Compound & Symmetry & Method & Remark & ΔEf [eV atom⁻¹] \\
\hline
PbGa4Si & R3m, #160 & DFT (PBEsol) & - & 0.1 \\
Si5Ge7 & Cm, #8 & BLYP & - & 0.0 \\
TaTiN2 & P4/mmm, #123 & DFT (PBE) & doubtful: it includes the strain energy of another functional's geometry & -1.3 \\
Ga2In4As3Sb3 & Amm2, #38 & DFT (PBEsol) & - & 0.0 \\